Calculated properties

formula, symmetry, system, method, remark, result
"Ge(100)-(2×1) with coadsorbed OH and H (one pair per dimer, all OH along one edge of the dimer row)", -, "gain peak (mostly the O-H stretch of OH bonded to Ge) in the infrared difference spectrum (after less before, reacting groups only, field normal to the surface, 20 cm-1 line width) of the step O-H* + HfCl4 → O-HfCl3* + HCl, 1.3 nm² cell", r2SCAN+rVV10, not checked against measurements; the product may have lower forms, "IR intensity gain per cell, expressed as a single line of equal peak height 5.3 km/mol"
Ag (silver), Fm-3m, "tin replacing silver at the pure edge (1/2)⟨110⟩ dislocation, Burgers vector 1/2⟨110⟩, line along ⟨112⟩, glide plane (111), one defect per 9.9 Å of line", DFT (PBEsol), -, "d_NN(Sn) at the dislocation core 2.82 Å; Löwdin atomic charge of Sn at the dislocation core -0.96 e; separation between the most favourable binding site and the centre of the dislocation core 4.8 Å; excess Voronoi volume of the lowest-energy site, evaluated in the undecorated dislocation core 5.6 %"
the aqueous cleavage of the Si-N bond of SiCl(OH)2-NHSiH3 (a cluster model of nitride with leftover Cl) by H2PO4⁻, -, "3 further explicit waters, etchant at 1 mol/L, associative path", LC-ωPBE-D3(BJ)/SMD//B3LYP-D4, this method missed its lab check; ωB97M-V's Si-N barriers are far below those from measured etch rates, "overall free-energy barrier ΔG‡ (25 °C, largest climb from the reactants or any earlier minimum) 24.0 kJ/mol; per-bond log10 TST rate (rate in s⁻¹) for 1 M etchant at T = 25 °C 8.6"
α-cristobalite SiO₂(101) surface with a single-silanol density of 4.9 nm⁻², -, "reaction O-SiH2(NEt2)* + O3 → O-SiH2(NEtCHMe-OOOH)* (oxidant's insertion; following O-H* + SiH2(NEt2)2 → O-SiH2(NEt2)* + HNEt2; the grafted Si is bonded to one O of the surface), 1.63 nm² cell", r2SCAN+rVV10, not checked against measurements; one determinant describes ozone poorly; other bonds change too, activation energy referenced to an intermediate 0.21 eV; ΔE_TS with reactants at infinite separation as reference -0.35 eV; activation energy for the back reaction 1.85 eV
HCOOH(ads) → CHOH(ads) + O(ads) on Me-amd-precovered (3.1 nm⁻²) Ru(0001), -, "1.59 nm² cell, Me-amd: N,N'-dimethylacetamidinate", optB88-vdW//rev-vdW-DF2, the same calculation in rev-vdW-DF2 missed its lab check on clean surfaces' barriers; an adsorbed state may be short-lived, activation barrier for the back reaction starting from separately adsorbed products 1.38 eV
monoclinic zirconium dioxide, P2₁/c, "Ag incorporated on the Zr sublattice (Ag_{Zr}), net spin 1 μB at charge 0 and 0 μB at charge -1", HISS, one charge is never the lowest (negative U); the same atoms are lower as another defect; such values missed their lab check, vertical emission energy for radiative electron capture at charge state 0 2.92 eV; Franck-Condon photoionization energy for electron release from charge -1 5.97 eV
GaN (gallium nitride), -, "Ge incorporated on the Ga sublattice paired with Fe incorporated on the Ga sublattice (Ge_{Ga}–Fe_{Ga}), in its lowest form at each charge", DD-r2SCAN, not checked against measurements, "P_min (q = 0), lowest principal value of the elastic dipole tensor P_ij (P > 0 for expansion) 1.1 eV; intermediate principal elastic dipole component, charge 0 (sign convention: positive = expansive) 1.9 eV; P_1 in the 0 charge state (elastic dipole principal values ordered P_1 ≥ P_2 ≥ P_3, positive for dilatation of the crystal) 3.5 eV"
Cr in the Mo Σ17 (530)[001] symmetric tilt GB (bcc), -, one solute atom per 0.87 nm², DFT (PBEsol), only its sign in r2SCAN was checked against measurements, "Rice-Wang change in cleavage work per impurity atom (negative when embrittling), impurity left in place on cleavage 0.56 eV"
C, Fd-3m, "Cl on C's site, net spin 1 μB at charge +2 and 2 μB at charge +1", r2SCAN meta-GGA, the spin is unsure; this method missed its lab check, (2+/1+) defect level above the top of the valence band 0.69 eV; (2+/1+) defect level below the bottom of the conduction band 3.67 eV
amorphous In-Zn oxide (In:Zn = 2:1), -, "H atom (of a hydroxyl; nearest O at 0.988 and 1.77 Å; its O has In at 2.25 Å (which has 6 O), In at 2.26 Å (5 O), In at 2.39 Å (6 O)) at interstitial H (charge -1; as a hydroxyl; nearest metals In at 2.6 Å, In at 2.8 Å, In at 2.8 Å, In at 2.8 Å and In at 3.2 Å)", HSE06 on r2SCAN geometries, "such values missed their lab check, which had only other elements; a learned potential made the glass; it may ionize in a larger cell; metals trap two of the electrons, and in HSE06 such forms are almost never as stable as charge +1; includes a lasting rearrangement of the glass", ²H quadrupole coupling constant C_Q 0.224 MHz; EFG tensor asymmetry 0.01
monoclinic HfO2, P21/c, Cu on Hf's site, r2SCAN meta-GGA, this charge state isn't settled, copper Bader net charge at a total defect charge of +3 1.33 e
Ti(CH3)Cl3 adsorbed on Al-terminated Al3Ti(110), -, -, rev-vdW-DF2, -, shortest Ti-Ti bond length at the adsorbate/surface interface 2.74 Å; smallest bond length between Ti of the adsorbate and Al of the surface 2.78 Å; smallest bond length between C of the adsorbate and Al of the surface 2.14 Å; smallest bond length between Cl of the adsorbate and Al of the surface 2.34 Å; titanium–carbon bond length in the adsorbate 2.34 Å; max. C-H bond length (adsorbate) 1.11 Å
CH₂ adsorbed on the MeCp-precovered Ir(111) surface (1.9 MeCp/nm²), -, 1.61 nm² cell, rev-vdW-DF2, an adsorbed state may be short-lived, smallest bond length between C of the adsorbate and Ir of the surface 2.08 Å; carbon–hydrogen bond length in the adsorbate 1.10 Å
Y₂Si₂O₇ (amorphous), -, "reaction Si-O + NH3 → Si-NH2 + H-O of one molecule with one Si-O bond, at one 1.65 Å bond picked for a low product, with the attacked Si bonded to 4 O, and the leaving O to 1 Si and 2 Y at angles of 92° and 122° to the bond", transition-state theory on r2SCAN+rVV10, "not checked against measurements; a learned potential made the glass; other bonds change too; may be several orders of magnitude too high; the search is unsure in glasses with a metal; includes the molecule's move from another atom, where it may react more easily; rough, as the saddle's unstable mode wasn't resolved; no tunnelling or back reaction", "log₁₀ k (k in s⁻¹, from the reactant complex, 25 °C) -0.2"
bare α-Al2O3(1-102), -, "ordered monolayer of the amine C12H27N (R-NH2 → RNH2*, R = dodecyl), 2.74 molecules per nm², 2 per cell", r2SCAN+rVV10 on rev-vdW-DF2 geometries, not checked against measurements, reaction energy per molecule relative to the uncoated surface and gas-phase molecules (negative = favorable) -2.80 eV
reactant complex of the gas-phase ligand exchange Ta((CH3)3CN)(N(CH3)2)3 + Al(CH3)3 → Ta((CH3)3CN)(N(CH3)2)2(CH3) + Al(N(CH3)2)(CH3)2, -, singlet, r2SCAN-D4//ωB97X-D3(BJ), not checked against measurements, 298 K enthalpy referenced to the isolated reactants -94.1 kJ/mol
Mn substituting for Al at the coincidence interface of Al3Sc(111) with Si-terminated 3C-SiC(111), -, "most stable site, one solute atom per 1.16 nm², matched at 4:13 surface cells, rotated by 13.9°, SiC strained by 4.1% and 4.1%", r2SCAN meta-GGA, "an idealized interface, with no sites tried inside the SiC", manganese solute atomic volume from Voronoi analysis 17.3 Å³
gaseous Si(nBu)Cl3, -, name: butyltrichlorosilane, binary-encounter-Bethe (BEB) theory on G0W0 levels//ωB97X-D3(BJ), not checked against measurements, "k_iz (Maxwellian, T_e = 2 eV) 3.4e-16 m³/s; k_iz (Maxwellian, T_e = 3 eV) 3.7e-15 m³/s; k_iz (Maxwellian, T_e = 5 eV) 2.8e-14 m³/s; k_iz (Maxwellian, T_e = 10 eV) 1.6e-13 m³/s"
planar-constrained hexagonal h-AlN with 16.7% of the cations replaced by Mg and 16.7% by Si, -, "clamped to the wurtzite phase's (0001) plane at -3% biaxial strain, one quasi-random Al32Mg8Si8N48 cell", r2SCAN meta-GGA, not checked against measurements, ΔE relative to the wurtzite film 638.8 meV per formula unit
Si (silicon), -, "substitutional Se atom paired with a substitutional Pt atom (Se_{Si}–Pt_{Si}), net spin 0 μB at charge +2 and 1 μB at charge +1", DD-r2SCAN, such values missed their lab check, vertical emission energy for radiative electron capture at charge state +2 0.76 eV; Franck-Condon photoionization energy for electron release from charge +1 1.01 eV; classical (Franck-Condon) emission energy for radiative hole capture at charge +1 0.14 eV; vertical photoionization energy for hole emission from charge state +2 0.39 eV
a-Ga-Zn-O (cation ratio Ga:Zn = 2:1), -, "O atom (bonded to 3 Ga; 3.87 Å from the defect) at interstitial H (charge +1; as a hydroxyl; nearest metals Ga at 2.2 Å, Ga at 2.4 Å, Ga at 2.6 Å, Ga at 3.1 Å and Zn at 3.3 Å)", LAK on r2SCAN geometries, such values missed their lab check; a learned potential made the glass, electric quadrupole coupling constant C_Q of the O-17 nucleus 4.77 MHz
CuI surface with (110) orientation, -, "reaction Cu* + I* + 2 PMe3(g) → Cu vacancy + CuI(PMe3)2(g) at a top Cu atom (originally bonded to 3 I), 1.52 nm² cell", RPBE//r2SCAN+rVV10, not checked against measurements; includes a rearrangement of the surface; the vacancy's form may be peculiar to r2SCAN+rVV10, overall reaction energy per removed atom -0.70 eV
zinc-blende InP, F-43m, "In on P's site, charge +1, spin 3/2, about Td symmetry, nucleus: P with 4 In at 2.55 to 2.56 Å, 8.38 Å from the atom with the most spin, mean of 12 alike", HSE06 hybrid DFT, the isotropic part lacks core polarization, ³¹P HFC A_xx (principal value of smallest magnitude) 4.87 MHz; middle principal phosphorus-31 HFC value by magnitude 4.92 MHz; ³¹P A-tensor principal component of greatest magnitude 10.0 MHz
a-Ga-Zn-O (cation ratio Ga:Zn = 1:5), -, "O atom (of a hydroxyl; neighbours Ga at 1.93 Å (which has 4 O), Zn at 2.07 Å (4 O), Zn at 2.31 Å (5 O); H at 0.969 Å; 0.97 Å from the defect) at interstitial H (charge +1; as a hydroxyl; nearest metals Ga at 2.5 Å, Zn at 2.6 Å, Zn at 2.9 Å, Zn at 2.9 Å and Zn at 3.0 Å)", r2SCAN meta-GGA, such values missed their lab check; a learned potential made the glass, electric quadrupole coupling constant C_Q of the O-17 nucleus -6.78 MHz; EFG tensor asymmetry 0.49
cubic BN (F-43m) with Se at 6.25% of the N positions and a dopant density of 5.3 × 10²¹ /cm³, -, "periodic array of neutral dopants, at the undoped r2SCAN lattice, no spin-orbit coupling", HSE06 on r2SCAN geometries, not checked against measurements, folding-corrected band slope dE/dk at the Fermi surface relative to the undoped band's 1.04; Bloch spectral weight of the unfolded band at the Fermi level E_F 84 %; Se-derived fraction of the band at the Fermi level E_F 11 %; pre-doping band weight on the replaced atom at E_F 2.2 %
"rutile GeO₂, clean (110) surface", -, "ordered monolayer of the amine C6H7N (R-NH2 → RNH2*, R = phenyl), 2.8 molecules per nm², 1 per cell", r2SCAN+rVV10 on rev-vdW-DF2 geometries, this kind of calculation missed its lab check; sensitive to the slab's thickness; such changes were mostly too negative, "ΔWF upon coating (vacuum-level offset, band bending not included) -2.35 eV"
product complex of the gas-phase protolysis Cu(P(CH3)3)Cp + CH3OH → Cu(P(CH3)3)(CH3O) + CpH, -, singlet, r2SCAN-D4//ωB97X-D3(BJ), not checked against measurements, 298 K enthalpy referenced to the isolated reactants 19.9 kJ/mol
ordered Hf₀.₅Zr₀.₅O₂, Pc, "C incorporated on the O sublattice (C_{O}), on the O site with 1 Hf + 2 Zr neighbours at a mean 2.11 Å, net spin 1 μB at charge +1 and 0 μB at charge 0, in a metastable form at charge +1", r2SCAN meta-GGA, one charge is never the lowest (negative U); the host also self-traps holes; such energies were too low in their lab check, classical (Franck-Condon) emission energy for radiative hole capture at charge 0 1.19 eV; vertical photoionization energy for hole emission from charge state +1 3.24 eV
amorphous In-Ga oxide (In:Ga = 1:5), -, "Ga atom (with a share of the trapped electrons; neighbours O at 1.92, 1.92 and 1.92 Å; H at 1.83 Å; nearest metal Ga at 2.45 Å; 1.28 Å from the defect) at an O vacancy holding one H (charge -1; as H on metal; the missing O was bonded to 1 In and 2 Ga; nearest metals Ga at 1.3 Å, Ga at 1.8 Å, In at 2.4 Å, Ga at 3.1 Å and Ga at 3.6 Å)", r2SCAN meta-GGA, "a learned potential made the glass; the structure isn't a minimum in HSE06; it may ionize in a larger cell; metals trap two of the electrons, and in HSE06 such forms are almost never as stable as charge +1", "gain ΔN_s in sphere-integrated s-state occupation, referenced to the same atom in the defect-free system 0.04"
amorphous oxide with a metal composition of In:Ga:Zn = 5:1:6, -, "O atom (bonded to 2 In and 1 Zn; 3.15 Å from the defect) at interstitial H (charge -1; as a hydroxyl; nearest metals Zn at 2.4 Å, In at 2.4 Å, Zn at 2.4 Å, In at 2.5 Å and Zn at 2.9 Å)", r2SCAN meta-GGA, "such values missed their lab check; a learned potential made the glass; the structure isn't a minimum in HSE06; it may ionize in a larger cell; metals trap two of the electrons, and in HSE06 such forms are almost never as stable as charge +1", electric quadrupole coupling constant C_Q of the O-17 nucleus 5.79 MHz; EFG tensor asymmetry 0.38
SiO2 on Si0.75Ge0.25(001) strained to Si, -, "Si dangling bond (backed by two Si and one Ge, a centre of the Pb family) with added S near the interface, 0.9 Å into the Si0.75Ge0.25 from interface 1", TASK, one site in one model; one charge is only metastable; a lower structure may be missing; the passivant also bonds to other atoms; the defect moves or rebonds away from this site; the same calculation in HSE06 missed its lab check, "ε(+1/0) − E_VBM, Si₀.₇₅Ge₀.₂₅ -0.31 eV"
HfSiO₄ (hafnium silicate), I4₁/amd, "vanadium incorporated on the Hf sublattice, net spin 0 μB at charge +1 and 1 μB at charge 0", HISS, such values missed their lab check, "PL FWHM (0 K, electron capture, initial charge +1) 0.57 eV"